Calculated properties

W substituting for Ti in amorphous Ti42Si8N50, sample mean, one value per site / PBEsol on r²SCAN geometries (remark: not checked against measurements; a learned potential made the glass; other atoms move most in some hops; sites were chosen for an easy hop of the host's atom) / activation energy of the vacancy hop relative to that of Ti itself (difference in barriers minus vacancy binding) 0.60 eV